DFT results

Sr2Ir (C2/m) by r2SCAN -> mean atoms-in-molecules (AIM) basin volume for Sr 25.1 Å³, mean atoms-in-molecules (AIM) basin volume for Ir 45.3 Å³
Ba4CrSn3O12 (Im-3m) by r2SCAN+U -> linear pressure coefficient of E<sub>g</sub> 6.5 meV/GPa, calculated volumetric deformation potential of the energy gap -1.05 eV, d ln M/d ln V 0.79, bulk modulus (K) 162 GPa